DFT results

formula	space group	functional	volume [Å³/atom]
Be₃Ni	P6₃/mmc, No. 194	r2SCAN	8.3